First-principles data

crystal	space group	system	functional	remark	result
SrTe	P63/mmc	-	r²SCAN	-	V/N 38.2 A^3/atom
Ta4MoS10	R3m	vanadium incorporated on the tantalum sublattice (site 4 of 4), 8.33% V substitution	BEEF-vdW	-	maximum atom-resolved spin moment 1.277 μ_B
Cu2HgSnTe4	I-42m	Cd substituting for Cu, 1 in 8	WC	doubtful: it includes the strain energy of another functional's geometry	substitution energy -0.13 eV
Ru9Zn7Sb8	Fm-3m	In_{Zn} (8-fold site), on 1 of 7 sublattice sites	HISS	-	density of states within about 0.4 eV of the Fermi energy 0.243 states/eV per atom
HfZrCN	P3m1	Ta substituting for Hf (next to 6 C), 1 in 8	r²SCAN	-	substitution energy 0.34 eV
Sr2CuZn2Sb3	P6_3/mmc	Zn_{i}⁰, pure-element reservoirs, 48-atom supercell	mBEEF	doubtful: it includes the strain energy of another functional's geometry	formation energy E_f 1.28 eV
Ta2TiSi3C6	P3m1	Si_{Ta}⁰ (site 2 of 2), pure-element reservoirs, 36-atom supercell	r²SCAN	-	formation energy E_f -0.21 eV
BiInMn2O6	R3	-	vdW-DF-C09	-	maximum atom-resolved spin moment 4.012 μ_B